Calculated properties

(101) face of alpha-cristobalite SiO₂ carrying 4.9 hydroxyls per square nanometre as single silanols, O atom (in FeHO; bonded to H and Fe; accepting an H bond from O) of the adsorbed product of the step O-Fe(C5H5)* + H2O → O-Fe(OH)* + CpH (earlier: FeCp2 binds at O-H and loses Cp as CpH), coverage 0.61 per nm² by r²SCAN ΔSCF on r²SCAN+rVV10 geometries (remark: its lab check passed, but had no case like this; the product may have lower forms) -> E_B(O 1s) (adsorbate-free surface E_vac = 0, calibrated to one experimental line) 537.11 eV, O 1s CLS relative to the substrate component -0.86 eV, ΔBE_initial(O 1s) vs. substrate peak -0.87 eV, O 1s core-level shift from the substrate line (final-state part only) 0.01 eV
initially bare Ru(0001), after adsorbing 4.0 I per nm², removal of one surface atom as Ru(g), 0.76 nm² cell by RPBE//r²SCAN+rVV10 (remark: not checked against measurements; an upper bound) -> lowest-energy removal cost among the sites examined, any ligands taken off the surface 7.26 eV
a-Y₂O₃, one Ar atom, at one cell's lowest site, centred 2.04 Å from the nearest atom of the undisturbed glass, closest contact Ar to O 2.91 Å by PBE0-D3(BJ) on r²SCAN+rVV10 geometries (remark: not checked against measurements; a learned potential made the glass; bonds of the glass change) -> E_sol (vs. free gas, < 0 if bound) 0.46 eV
SiH₂Cl₂* → SiH₂Cl* + Cl* on F-precovered, Si-terminated TaSi₂(101̄2) (15.7 F/nm²), 1.53 nm² cell by rev-vdW-DF2 (remark: the layer has a lower arrangement that the search missed; the surface itself rearranges; counts from the reactant's rearranged layer; the top may be too high, as its layer is in a higher form than the reactant's; the search may have missed a lower arrangement of the layer; may include a further rebuilding of the surface) -> silicon-chlorine distance in the activated complex (bond being broken) 2.23 Å, absolute value of the transition-state imaginary frequency, frozen slab 158 cm-1, net atomic Bader charges summed over the adsorbate in the transition state -0.10 e, ΔZPE‡ (forward) -0.03 eV
SiCl₂ on the Mo/Si-terminated (110) surface of tetragonal MoSi₂ by detailed balance with unit sticking on RPBE//rev-vdW-DF2 (remark: the same calculation in rev-vdW-DF2 missed its lab check on binding energies) -> log10 k_des(200 °C) in s⁻¹ -0.6
F at the Σ5 (210)[001] symmetric tilt grain boundary in fcc Ir, substituting for Ir, 1.21 solute atoms per nm² by PBEsol + SOC + Landauer transport (remark: the same calculation in r2SCAN missed its lab check on pure metals' clean boundaries; may not be converged) -> increase in resistance-area product over the clean boundary 0.135 fΩ m², RA 0.634 fΩ m², electron reflection coefficient R (mean) 55.3 %, G/A (Landauer) 0.8732 ×10¹⁵ S/m²
wurtzite AlN [P63mc], Ga on Al's site next to interstitial H, charge -1, Cs symmetry, local vibrational mode: the highest of 3 by r²SCAN -> vibrational frequency in the harmonic approximation 1706 cm-1, harmonic frequency with the defect's H replaced by D 1226 cm-1
tantalum heminitride [No. 162], He interstitial (Heᵢ), under 1 bar of He, if no compound forms by RPBE on rescaled r²SCAN geometries (remark: not checked against measurements) -> base-10 logarithm of the solid solubility of helium at 100 °C in atoms per matrix atom -73.2, base-10 logarithm of the solid solubility of helium at 400 °C in atoms per matrix atom -43.3, base-10 logarithm of the solid solubility of helium at 800 °C in atoms per matrix atom -29.4
HfO2 [Pca21], La on Hf's site next to Si on Hf's site, charge 0, spin 1/2, about C1 symmetry, nucleus: O with 1 Si at 1.70 Å, 1 Hf at 2.23 Å and 1 La at 2.59 Å, 2.09 Å from the atom with the most spin by r²SCAN on HSE06 geometries (remark: a lower, rearranged state exists; the electron may be partly the host's own; in a test radical the isotropic part was over 25% off the all-electron value) -> ¹⁷O isotropic hyperfine coupling constant -91.2 MHz, anisotropic ¹⁷O hyperfine coupling constant b (A∥ = a + 2b) -51.8 MHz
gaseous HfFCl3, name: trichlorofluorohafnium by binary-encounter-Bethe (BEB) theory on G0W0 levels//ωB97X-D3(BJ) (remark: not checked against measurements) -> total cross section for ionization by electron impact at 200 eV 11.3 Å², total cross section for ionization by electron impact at 500 eV 6.68 Å², total cross section for ionization by electron impact at 1000 eV 4.06 Å²
Au [Fm-3m], dissolved Y by r²SCAN (remark: this method missed its lab check on differences between solutes) -> equilibrium E_a for diffusion via vacancies, from the ground-state site 0.95 eV
amorphous mixed oxide of indium, gallium and zinc in the atomic proportions 3:2:1, In atom (bonded to 5 O at 2.02 to 2.44 Å), defect-free, quenched sample 4 by HSE06 on r²SCAN geometries (remark: such values missed their lab check, which had only other elements; a learned potential made the glass) -> ¹¹⁵In nuclear quadrupole coupling constant (C_Q) -141 MHz
bare Si(100), with buckled dimers (p(2×2)), one impact of a neutral 50 eV Ne atom, incident along the normal, on a line that passes 1.79 Å from Si at the top and 0.84 Å from Si 1.4 Å below the top, slab at 0 K, at the moment of the greatest force on the projectile by r²SCAN+rVV10 on r²SCAN geometries (remark: not checked against measurements; one trajectory, not a mean) -> potential energy with respect to the substrate at rest and the projectile at infinite separation 14.51 eV
outward diffusion of hydrogen at the Al-terminated γ-TiAl(110) surface, indices of the four-atom cell, 1.5 H atoms/nm², from its most stable site 2.15 to 5 Å deep to that up to 2.15 Å deep, no tunneling by rev-vdW-DF2 + harmonic transition-state theory (remark: not checked against measurements) -> log₁₀ rate constant (s⁻¹) at 200 °C 6.3, log₁₀ rate constant (s⁻¹) at 300 °C 7.5, log₁₀ rate constant (s⁻¹) at 400 °C 8.2
perovskite-type SrZrO₃ co-doped on the Sr sublattice with 1 Bi and 1 Na per 8 formula units, lowest arrangement found, stress-free, space group P1, pseudocubic axes a ≤ b ≤ c by GGA-PBEsol (remark: the same calculation in r2SCAN+rVV10 missed its lab check; functionals give different space groups; the cell is polar, so this may be a frozen ferroelectric's response) -> soft-mode frequency ω_s in the a direction 42 cm-1, soft-mode frequency along the b axis 51 cm-1, frequency of the c-polarised soft phonon 42 cm-1, soft-mode dielectric strength normalised to the sum over all polar phonons (E ∥ a) 0.14, fractional soft-mode contribution to ε_ion along b 0.16, proportion of the ionic dielectric response along c arising from the soft phonon 0.33
interstitial F at the Σ5 (310)[001] symmetric tilt grain boundary in fluorite CoSi₂, one solute atom per 0.89 nm² by r²SCAN (remark: not checked against measurements; the fracture surfaces are metastable; the host has moments that may be an artifact) -> free-surface segregation energy from its most stable form, which pushes one Co off its site into an interstice, in bulk CoSi2 (negative if bound) (solute at its most stable site on either fracture surface) -3.75 eV